PBEsol ΔSCF on HSE06 geometries run on non-crystalline Al2O3 on the (-201) plane of beta-phase Ga2O3, O atom (bonded to 4 Ga at 1.90 to 2.19 Å; 4.8 Å from the defect's centre; 3.5 Å into the β-Ga2O3 from the interface) at an O vacancy (charge +2; 3.1 Å into the β-Ga2O3 from the interface) in a stack (remark: atoms' shifts narrowly missed their lab check; one small model of the interface; the glass has partly ordered) finished: O 1s core-level shift relative to the mean line in defect-free β-Ga2O3 = 0.55 eV, initial-state part of the O 1s shift (relative to the mean line inside the β-Ga2O3 without the defect) = 0.70 eV, final-state (screening) part of the O 1s shift (relative to the mean line inside the β-Ga2O3 without the defect) = -0.15 eV
r2SCAN+rVV10 run on cluster of 4 Sb atoms on Ir(111), lowest-energy structure found, unreacted with the surface (remark: this method missed its lab check) finished: energy gain per atom on clustering of isolated adatoms (positive if clustering is favorable) = -0.14 eV, E_(N−1) + E1 − EN (adsorbed clusters and isolated adatom) = -0.29 eV, Eb/n relative to isolated gas-phase atoms (positive = bound) = 4.68 eV, binding energy relative to separate adsorbed clusters of 2 and 2 atoms (positive if bound) = -0.38 eV
rev-vdW-DF2//r2SCAN+rVV10 run on Ge(100)-(2×1):H with one H per dimer atom, etch step (*Ge)2GeF2 + HF(g) + NH3(g) → (*Ge)GeF3 + *GeH + NH3(g) (HF breaking the Ge-Ge back bond, with NH3 as the proton's relay; once the site has reacted with 1 HF), computational cell spanning 1.28 nm² in the surface plane (remark: not checked against measurements) finished: E_coads (both molecules before reaction, negative when bound) = -1.16 eV, reaction energy from separated reactants to separated products = 0.00 eV, reaction energy from separated reactants to adsorbed products = -0.30 eV, desorption energy of the gas-phase product = 0.30 eV
LAK on r2SCAN geometries run on indium zinc oxide (amorphous, 1 In per 5 Zn), O atom (bonded to 1 In and 3 Zn; 3.22 Å from the defect) at an O vacancy holding one H (charge +1; as H on metal; the missing O was bonded to 4 Zn; nearest metals Zn at 1.9 Å, Zn at 2.0 Å, Zn at 2.1 Å, Zn at 3.1 Å and Zn at 3.1 Å) (remark: such values missed their lab check; a learned potential made the glass) finished: nuclear quadrupole coupling constant C_Q of ¹⁷O = -1.55 MHz
BEEF-vdW on rev-vdW-DF2 geometries run on W(110) (clean surface), ordered monolayer of the phosphonic acid C18H39O3P (R-PO(OH)2 → RPO3H* + ½ H2, R = octadecyl), surface density 3.54 molecules per nm², 1 in each cell (remark: this kind of calculation missed its lab check; such changes were mostly too negative) finished: change in work function after coating (Δφ) = -2.06 eV
HSE06 hybrid DFT run on amorphous ZrO2 film on amorphous Al2O3, O atom (bonded to 3 Zr at 2.03 to 2.35 Å; 3.6 Å from the defect's centre; 1.7 Å into the amorphous ZrO2 from the interface) at interstitial H (charge -1; 4.0 Å into the amorphous ZrO2 from the interface) in a stack (remark: one small model of the interface; includes a wider rearrangement of the stack) finished: net charge on O from ground-state IAO population analysis = -0.80 e
DFT-LDA run on bilayer with HfSe2 below and ZrSSe above, AbC BaC stacking, ZrSSe layered S-Zr-Se from the bottom, stacking notation starts at the bottom, capitals mark anions, common in-plane lattice imposed on the layers (remark: not checked against measurements) finished: relative energy ΔE (reference: AbC AcB stacking) = -5.36 meV per unit cell, vertical separation between the closest atomic planes of neighboring layers = 2.917 Å, electrostatic potential of the top vacuum region relative to the bottom one = -156.7 mV, interlayer shear mode of rigid layers = 13.0 cm^-1, wavenumber of the rigid-layer breathing mode = 33.7 cm^-1
DD-PBE0 on HSE06 geometries run on monoclinic HfO2 in P2_1/c, #14, point defect Os_Hf, charge 0, spin 1, about C1 symmetry, nucleus: O with 1 Os at 1.94 Å and 2 Hf at 2.06 to 2.17 Å, 1.94 Å from the atom with the most spin finished: ¹⁷O isotropic hyperfine coupling constant = -3.63 MHz, anisotropic ¹⁷O hyperfine coupling constant b (A∥ = a + 2b) = -5.27 MHz, quadrupolar coupling constant χ of oxygen-17 = -4.09 MHz, atomic spin population (Voronoi partitioning) = 0.114 electrons
optB86b-vdW on r2SCAN geometries run on MoN in Pnma, #62, point defect Pd_N, element-rich limits at μi = μi(pure element) or where a vacancy formation energy reaches zero, other compounds neglected (remark: not checked against measurements; the perfect host can distort, which makes this less sure) finished: dissolution energy of Pd from bulk Pd (Mo-rich) = 4.66 eV, dissolution energy of Pd from bulk Pd (N-rich) = 5.73 eV
rev-vdW-DF2 run on CH3CH(CH2)CH3 elimination from surface Al(CH3CH(CH2)CH3)3 leaving Al(CH3CH(CH2)CH3)2* and adsorbed CH3CH(CH2)CH3 on Al-terminated RuAl(100) (remark: this method puts whole depositions too far uphill) finished: reaction energy with each species adsorbed separately = 0.10 eV
HSE06 hybrid DFT run on cubic Y2O3, F_O-F_O complex, charge +1, spin 1/2, about C1 symmetry, nucleus: Y with 6 O at 2.28 to 2.33 Å, 3.89 Å from the atom with the most spin (remark: hardly checked against measurements for such a metal; this charge is never the stable one; the orbital term is left out, and may be large; the isotropic part lacks core polarization) finished: smallest-magnitude principal value of the ⁸⁹Y hyperfine tensor = -17.8 MHz, intermediate-magnitude principal value of the ⁸⁹Y hyperfine tensor = -17.9 MHz, largest-magnitude principal component of A(⁸⁹Y) = -21.2 MHz
rev-vdW-DF2 run on dissociation of adsorbed N2H4 into 2 adsorbed NH2 on Mo(110) with 1.7 preadsorbed C6H6 per nm², 1.75 nm² of surface per periodic cell finished: transition-state N–N bond length for the bond being broken = 1.75 Å, ν_imag of the transition state (magnitude, slab frozen) = 578 cm^-1, net charge on the adsorbate at the saddle point (Bader partitioning) = -0.23 e, zero-point energy contribution to the forward activation barrier = -0.09 eV